Calculated properties

## NiCoSe<sub>4</sub> (P2/m, #10)
r²SCAN results
ρ: 6.65 g/cm³
signed distance to the hull of all other phases (positive above): 16 meV/atom
DOS at E<sub>F</sub>: 0.23 per eV per atom

## ZnNi<sub>4</sub>O<sub>5</sub> (C2/m, #12)
r2SCAN+U results
max. atomic moment: 1.67 Bohr magnetons
saturation magnetisation μ_0M_s: 0.00 T
energy of the lowest non-ferromagnetic order relative to the ferromagnetic state: -80.9 meV per magnetic atom

## NaCa<sub>2</sub>YFe<sub>2</sub>Nb<sub>2</sub>O<sub>12</sub> (111) (Cc, #9)
r²SCAN results
surface formation energy: 1.18 J m⁻²

## LiAlCl<sub>4</sub> (P2<sub>1</sub>/c, #14)
r2SCAN0 results
computed minimum direct energy gap: 8.33 eV
ρ: 1.98 g/cm³
signed distance to the hull of all other phases (positive above): -28 meV/atom